Calculated properties

[HSE06] CaCuRuGe2 [I-4m2]: calculated Eg = 0.00 eV
[HSE06] ordered Rb2Te0.5Se0.5 [P4/mmm, no. 123]: calculated Eg = 2.62 eV
[PBEsol+SOC] NbMo3 [Fm-3m, no. 225]: calculated Eg = 0.00 eV
[PBEsol] MgInGa4Se8 [F-43m, no. 216]: calculated Eg = 0.00 eV